With GGA-PBEsol, we obtain for the (100) surface of Hf4AgCu (C2/m) (22.7 Å film) an electron work function of 3.96 eV.

With PBE+D3(BJ), we obtain for a two-dimensional crystal of HfSTe (P3m1, #156) (2 layers thick) (remark: doubtful) an electron work function of 4.83 eV.

With r²SCAN, we obtain for the (11-20) surface of HfZr (P-6m2) (6.3 Å film) an electron work function of 3.04 eV.

With DFT-LDA, we obtain for the (001) MnP-type CrP surface (Pnma, #62) (film thickness 11.8 Å) (remark: doubtful) an electron work function of 4.95 eV.

With DFT-LDA, we obtain for the (001) RuAs surface (Pnma, #62) (film thickness 6.3 Å) an electron work function of 5.12 eV.

Calculations on the (100) surface of MnP-type NiSi (Pnma) (7.7 Å film) with DFT-LDA yield an electron work function of 5.06 eV. As measured, NiSi (Pnma) has a work function of 4.82 eV.

With GGA-PBE, we obtain for the (100) YTiSi surface (P4/nmm, #129) (film thickness 4.0 Å) an electron work function of 3.13 eV.

Calculations on a thin (001)-oriented layer of AgCuSn (approx. thickness 13 Å, Pd instead of the outermost Sn) with r²SCAN yield an electron work function of 4.77 eV.

Calculations on the (010) W3Re surface (Immm, #71) (film thickness 4.4 Å) with r²SCAN yield an electron work function of 4.65 eV.

With GGA-PBE, we obtain for the (11-20) La2ScFeO6 surface (P-6m2, #187) (film thickness 5.7 Å) (remark: not the ground state) an electron work function of 2.63 eV.

With GGA-PBEsol, we obtain for the (11-20) CeTiS2 surface (R-3m, #166) (film thickness 5.6 Å) an electron work function of 2.78 eV.

Calculations on the (100) CuSe2 surface (Pnnm, #58) (film thickness 7.6 Å) with r²SCAN yield an electron work function of 5.15 eV.

Calculations on the (001) rutile MoO2 surface (P42/mnm, #136) (film thickness 5.4 Å) with GGA-PBEsol yield an electron work function of 4.26 eV. When MoO2 (P21/c) is measured, the work function is 5.9 eV (photoemission spectroscopy).

With GGA-PBEsol, we obtain for the (100) IrRh2Sn surface (I4/mmm, #139) (film thickness 5.9 Å) an electron work function of 4.92 eV.

Calculations on a thin (100)-oriented layer of Al2Cu (slab thickness of about 13 Å) with GGA-PBEsol yield an electron work function of 4.30 eV.

Calculations on the (110) Li2PdGa surface (F-43m, #216) (film thickness 12.8 Å) with GGA-PBE yield an electron work function of 3.46 eV.

Calculations on a (001) film of Co (about 10 Å thick, with Pt for the outermost Co) with GGA-PBEsol yield an electron work function of 5.54 eV.

With r2SCAN+SOC, we obtain for a sheet of AgCdSb3 (I4mm) (2 layers) (remark: doubtful) an electron work function of 4.86 eV.

Calculations on the (010) surface of CoCuGaAs (Pmn21) (17.3 Å film) with GGA-PBEsol yield an electron work function of 4.51 eV.

Calculations on the (010) beta-FeB surface (film thickness 8.8 Å) with r²SCAN (remark: doubtful) yield an electron work function of 4.81 eV. In the lab, FeB (Pnma) shows a work function of 3.6 eV.

Calculations on a two-dimensional crystal of GaSbTe3 with GGA-PBEsol (remark: doubtful) yield an electron work function of 4.56 eV.

With DFT-LDA, we obtain for the (010) W2Si3Ge surface (Amm2, #38) (film thickness 9.1 Å) an electron work function of 4.65 eV.

Calculations on the (100) surface of Co2HfSi2 (I4/mmm) (7.4 Å film) with GGA-PBEsol yield an electron work function of 4.66 eV.

Calculations on the (10-10) Hf3CN2 surface (P-3m1, #164) (film thickness 8.4 Å) with GGA-PBE yield an electron work function of 3.84 eV.